Crystal	Space group	System	Method	Remark	Result
ordered Ta0.5Nb0.5	Cmme	-	HSEsol	-	density of electronic states g(E) within roughly 0.2 eV on either side of the Fermi level 1.138 states/eV per atom; ⟨vF⟩ 4.998 10⁵ m/s
LaIrRh intermetallic	Imma	-	LDA	-	density of electronic states g(E) within roughly 0.2 eV on either side of the Fermi level 0.520 states/eV per atom
YbNi2Si2	I4/mmm	+1.5% biaxial strain in the (100) plane	r2SCAN	doubtful: two programs disagree under PBEsol	density of electronic states g(E) within roughly 0.2 eV on either side of the Fermi level 1.353 states/eV per atom
Pd3Zn intermetallic	Pm-3m	+1.5% (001) biaxial strain, out-of-plane dimension fixed	r2SCAN-L	-	density of electronic states g(E) within roughly 0.2 eV on either side of the Fermi level 1.101 states/eV per atom; ⟨vF⟩ 3.366 10⁵ m/s; E(ε) − E(0) 6.091 meV/atom; average in-plane stress (tensile positive) 4.364 GPa
Sc3CuO	Pm-3m	-	MS0	-	density of electronic states g(E) within roughly 0.2 eV on either side of the Fermi level 0.954 states/eV per atom
CeMg2Si2-type BaPd2As2	-	-	PBEsol	-	density of electronic states g(E) within roughly 0.2 eV on either side of the Fermi level 0.472 states/eV per atom; isotropically averaged Drude plasma energy 4.179 eV; ab-plane unscreened plasma frequency 4.534 eV; c-axis Drude plasma frequency 3.357 eV; bulk resistivity × MFP, directional mean 19.92 10⁻¹⁶ Ω m²; product of resistivity and electron mean free path in the ab plane 17.14 10⁻¹⁶ Ω m²
SrRuPb2O6 (strontium ruthenium lead oxide)	R-3	-	BLYP	-	density of electronic states g(E) within roughly 0.2 eV on either side of the Fermi level 0.342 states/eV per atom; spin polarization around the Fermi energy 53.53 %; largest local spin magnetic moment μ_spin 1.321 Bohr magnetons
Ti2PdNi3Al2 intermetallic	P-4m2	-	PBEsol	-	density of electronic states g(E) within roughly 0.2 eV on either side of the Fermi level 0.831 states/eV per atom
Ga4Bi3As	R3m	-	PBEsol	-	density of electronic states g(E) within roughly 0.2 eV on either side of the Fermi level 0.113 states/eV per atom
Sc2Co3Ga	R-3m	at 2.5 GPa	r2SCAN	-	density of electronic states g(E) within roughly 0.2 eV on either side of the Fermi level 1.112 states/eV per atom
ordered ZnS0.5Se0.5	I41/amd	at 2 gigapascals	r2SCAN	-	density of electronic states g(E) within roughly 0.2 eV on either side of the Fermi level 0.188 states/eV per atom
HfVN2 (hafnium vanadium nitride)	Pmmn	-	OFR2	not the ground state; doubtful	density of electronic states g(E) within roughly 0.2 eV on either side of the Fermi level 0.608 states/eV per atom
cubic BaMoO3	-	biaxially strained by +1.2% in the (001) plane	v2-sregTM	-	density of electronic states g(E) within roughly 0.2 eV on either side of the Fermi level 0.401 states/eV per atom
Mg3GaN	Pm-3m	-	HSE06	-	density of electronic states g(E) within roughly 0.2 eV on either side of the Fermi level 0.256 states/eV per atom
HfTaAg intermetallic	P4/nmm	-	r2SCAN	-	density of electronic states g(E) within roughly 0.2 eV on either side of the Fermi level 0.785 states/eV per atom
AgPtNiZn intermetallic	I-4m2	-	AM05	-	density of electronic states g(E) within roughly 0.2 eV on either side of the Fermi level 0.619 states/eV per atom; ⟨vF⟩ 4.861 10⁵ m/s